Simulation summary

| Formula | Symmetry | Case | Theory | Remark | ²⁹Si Fermi contact term [MHz] | Anisotropic ²⁹Si hyperfine constant b (A∥ = a + 2b) [MHz] |
|---|---|---|---|---|---|---|
| sinoite (disilicon dinitride oxide) | - | F_O–B_Si center, charge -1, spin 1/2, about C1 symmetry, nucleus: Si with 1 O at 1.63 Å and 3 N at 1.69 to 1.75 Å, 3.26 Å from the atom with the most spin | DD-PBE0 on HSE06 geometries | this charge is never the stable one; the isotropic part lacks core polarization | -56.6 | -3.81 |
| zinc-blende SiGe | - | point defect Ag_Si, an ordered alloy, charge -1, spin 1, about C3v symmetry, nucleus: Si with 4 Ge at 2.37 to 2.41 Å, 3.9 Å from the atom with the most spin, mean of 3 alike | r2SCAN on HSE06 geometries | the ground state is unsure; the isotropic part lacks core polarization | -6.60 | -1.14 |
| 4H-SiC | P63mc | Mg on Si's site next to P on C's site, 4H polytype, charge 0, spin 1/2, on the quasi-cubic site of C and the quasi-cubic site of Si, about Cs symmetry, nucleus: Si with 4 C at 1.87 to 1.91 Å, 1.88 Å from the atom with the most spin | HSE06 | the isotropic part lacks core polarization | 25.9 | -0.94 |
| theta-Al2O3 | C2/m | Mg on Al's site next to Si on Al's site, charge -1, spin 1/2, on the Al site with 4 O at a mean 1.77 Å and the Al site with 6 O at a mean 1.93 Å, about C1 symmetry, nucleus: Si with 4 O at 1.68 to 1.77 Å, part of the defect and with the most spin | DD-PBE0 on HSE06 geometries | this charge is never the stable one; the isotropic part lacks core polarization | -668 | -37.5 |
| quartz (silica) | P3221 | Sn_Si–S_O center, charge +3, spin 1/2, about C1 symmetry, nucleus: Si with 4 O at 1.57 to 1.75 Å, 2.95 Å from the atom with the most spin | DD-PBE0 on HSE06 geometries | the isotropic part lacks core polarization | 2.53 | -0.35 |
| diamond cubic silicon | - | Te_Si–Au_Si center, charge 0, spin 1/2, about Cs symmetry, nucleus: Si with 4 Si at 2.36 to 2.37 Å, 3.81 Å from the atom with the most spin, mean of 2 alike | HSE06 | the isotropic part lacks core polarization | -22.2 | -3.93 |
| β-silicon nitride | - | O_N–Hf_Si center, charge 0, spin 1/2, on the N site with 3 Si at a mean 1.73 Å, about Cs symmetry, nucleus: Si with 1 O at 1.70 Å and 3 N at 1.70 to 1.71 Å, 3.29 Å from the atom with the most spin | DD-PBE0 on HSE06 geometries | this charge is never the stable one; the isotropic part lacks core polarization | -10.6 | -0.92 |
| HfO2 | Pca21 | Si on Hf's site next to Si on Hf's site, charge -1, spin 1/2, about C1 symmetry, nucleus: Si with 3 O at 1.65 to 1.69 Å, part of the defect and with the most spin | PBEsol on HSE06 geometries | this charge is never the stable one; the electron may be partly the host's own; the isotropic part lacks core polarization | -1415 | -54.2 |